Computed values

Crystal; Space group; Case; Method; Remark; Result
an O vacancy near the interface of amorphous SiO2 on amorphous InGaZnO4 (model 2); -; 5.4 Å into the amorphous SiO2 from interface 1, total charge 0, reaction: Si-Si + NH3 → Si-NH2 + H-Si; HSE06 hybrid DFT; "one path at one site in one model; not checked against measurements"; "energy of the reaction-path starting point relative to the neutral site and NH3 at infinite separation -0.24 eV; saddle-point energy relative to the neutral site and NH3 at infinite separation 2.32 eV; formation energy of the final state from the neutral site and gas-phase NH3 0.39 eV"
reaction NbH3(Cp)* → NbH3* + (Cp)* on Si-terminated NbSi2(10-12); -; -; r2SCAN+rVV10//rev-vdW-DF2; "this method puts whole depositions too far uphill; the surface itself rearranges"; ΔE_r (each adsorbed species calculated separately) 1.67 eV
pseudomorphic Os on monolayer h-BN; -; -; rev-vdW-DF2; the same calculation in r2SCAN+rVV10 missed its lab check on wetting; "energy per atom to add ML 1, referenced to strain-free bulk metal (negative if wetting) 2.52 eV; differential formation energy per atom of monolayer 2 (reference: unstrained bulk metal) 0.51 eV; differential formation energy per atom of monolayer 3 (reference: unstrained bulk metal) 0.92 eV; energy per unit area to cover the bare substrate with one monolayer taken from the bulk metal 7.40 J m-2; mean adatom binding energy in the first ML, gas-phase atom reference (positive = bound) 6.20 eV"
amorphous GaZnO_x (Ga/Zn = 5/1); -; "Ga atom (neighbours O at 1.87, 1.94, 2.02 and 2.04 Å; H at 1.68 Å; nearest metal Ga at 3.02 Å; 1.68 Å from the defect) at an O vacancy holding one H (charge 0; as H on metal; the missing O was bonded to 3 Ga; nearest metals Ga at 1.5 Å, Ga at 1.8 Å, Ga at 2.1 Å, Ga at 3.2 Å and Ga at 3.7 Å)"; LAK on r2SCAN geometries; "a learned potential made the glass; this form is never the stable one in HSE06"; "site-projected s spin magnetisation (PAW sphere) 0.022 electrons; p-orbital spin population in the atom's PAW sphere 0.034 electrons; local d spin magnetization in the PAW sphere 0.007 electrons"
gaseous ReF5; -; name: rhenium pentafluoride; binary-encounter-Bethe (BEB) theory on Hartree-Fock orbitals with an ωB97M-V threshold; "not checked against measurements; Hartree-Fock's electronic state may differ from DFT's"; "maximum total electron-impact ionization cross section 8.31 Å²; E(σ_max) for electron-impact ionization 124 eV"
[Al(C6H4O2)(H2O)4]⁺(aq) = [Al(C6H4O2)(OH)(H2O)3](aq) + H⁺(aq); -; ligand, in any protonation state: catecholate; PBE0-D3(BJ)/SMD//B3LYP-D4 with 12 explicit outer waters; "the same calculation in ωB97M-V/SMD missed its lab check; the method's mean absolute error on like measurements is 2.2 log units"; pK_a at 25 °C 3.9
HfZrO4; Pc; Al on Zr's site next to N on O's site, an ordered alloy, in its lowest form at each charge; HSE06 hybrid DFT; "the supercell may bias an open shell's anisotropy; not checked against measurements"; "lowest eigenvalue of the elastic dipole tensor in charge state -1, with the Fermi level at the VBM (positive for lattice expansion) -5.6 eV; middle of the three eigenvalues of the elastic dipole P, charge state q = -1, Fermi level pinned at the VBM, P > 0 for expansion -3.3 eV; elastic dipole tensor, max. principal value (q = -1, E_F at VBM, > 0 for expansion) 4.3 eV"
hydroxylated monoclinic ZrO2 (-111) surface with a bridging OH density of 4.5 nm⁻²; -; reaction O-H* + MoCl5 → O-MoCl4* + HCl, cell footprint 1.33 nm²; rev-vdW-DF2//r2SCAN+rVV10; "r2SCAN+rVV10 missed its lab check on barriers; a lower path may exist"; TS energy relative to separated reactants -1.70 eV
HF attack on SiF3-OB(OH)3⁻, a cluster representing borosilicate glass, with Si–O bond breaking in aqueous medium; -; microsolvated by 3 extra waters, 1 mol/L etchant, associative route; ωB97M-V/SMD//B3LYP-D4; this method missed its lab check; "free energy of the pre-reaction complex with respect to the isolated reactants at 25 °C 8.2 kJ/mol; Gibbs free energy of the first transition state (Si-F bond formation) relative to the separated reactants at 25 °C 18.4 kJ/mol; Gibbs free energy of the first intermediate (adduct) relative to the separated reactants at 25 °C -19.1 kJ/mol; Gibbs free energy of the second transition state (H transfer) relative to the separated reactants at 25 °C 3.8 kJ/mol; ΔG of the second intermediate vs. separated reactants (adduct, 25 °C) -5.1 kJ/mol; TS3 free energy referenced to the free reactants (Si-O bond making, 25 °C) 4.4 kJ/mol"
homogeneous gas-phase protolytic reaction between PtCl2(CO)2 and CH3OH producing Pt(CH3O)Cl(CO)2 and HCl; -; -; transition-state theory with Eckart tunneling on PW6B95-D3(BJ)//ωB97X-D3(BJ); "the same calculation in ωB97M-V missed its lab check on rates; one step's saddle wasn't found in DFT"; "base-10 logarithm of the limiting high-pressure rate constant k_∞ in cm³ molecule⁻¹ s⁻¹ at 100 °C -28.2; base-10 logarithm of the limiting high-pressure rate constant k_∞ in cm³ molecule⁻¹ s⁻¹ at 200 °C -25.3; base-10 logarithm of the limiting high-pressure rate constant k_∞ in cm³ molecule⁻¹ s⁻¹ at 300 °C -23.3; base-10 logarithm of the limiting high-pressure rate constant k_∞ in cm³ molecule⁻¹ s⁻¹ at 400 °C -22.0"
methylated amorphous SiO2 (a model of SiOCH), with 2.8 Si-CH3 and 1.4 OH per nm²; -; benzaldehyde adsorbed, 1.45 nm² cell, gas at 10 Pa; transition-state theory on rev-vdW-DF2//r2SCAN+rVV10; "not checked against measurements; a lower, reacted state exists; one patch of a glass that a learned potential made; the slab may have a lower form"; log10 θ_eq of the intact molecule at 250 °C, neglecting reactions -6.8
the gas-phase reaction CoCl2 + NH3 → CoCl(NH2) + HCl; -; -; r2SCAN-D4//PBE0-D3(BJ); not checked against measurements; reaction enthalpy change, ΔH_rxn (298 K) 96.1 kJ/mol
clean Ir(111); -; "N atom (bonded to 2 C and Hf, and to Ir of the surface; one of 3 alike) of intact adsorbed HfCp(NMe2)3, surface coverage 0.98 nm⁻²"; r2SCAN+rVV10; -; "bond distance R(N–C) 1.47 angstrom; bond distance R(N–Hf) 2.16 angstrom; adsorbate–substrate bond distance d(N–Ir) 2.19 angstrom; height relative to the topmost heavy atom of the surface before adsorption 2.4 angstrom"
gaseous ZrF4(NMe3)⁻; -; doublet, anion of: tetrafluoro(trimethylamine)zirconium; ωB97X-D3(BJ); the ion is at best metastable; "Hirshfeld atomic charge of Zr 0.44 e; minimum Hirshfeld charge on a single F atom -0.37 e; maximum F partial atomic charge (Hirshfeld) -0.36 e; Hirshfeld charge on the trimethylamine ligand 0.01 e; unpaired spin population on zirconium from Hirshfeld analysis 0.82; minimum stockholder (Hirshfeld) spin population at an individual F atom 0.02"
Hf(NMe2)4 adsorbed on hydroxylated wurtzite ZnO(10-10), with 3.0 terminal OH, 3.0 bridging OH and 3.0 H2O per nm²; -; not dissociated, surface concentration 0.75E14 cm-2; RPBE-D3//r2SCAN+rVV10; "not checked against measurements; at best metastable, as a reacted form is lower in r2SCAN+rVV10"; adsorption energy E_ads (negative = exothermic) -1.39 eV
extra H atom at the dangling bond of a Si atom bound to three C atoms in the vicinity of the Al2O3/4H-SiC(0001) interface; -; 0.9 Å from the Al2O3/4H-SiC(0001) Si-face interface (interface 1), on the 4H-SiC side; HSE06 hybrid DFT; "one site in one model; a lower structure may be missing; this method missed its lab check"; reaction energy ΔE for passivation with H2 molecules as the atom reservoir (ΔE < 0 if exothermic, E_F at midgap in 4H-SiC) -1.55 eV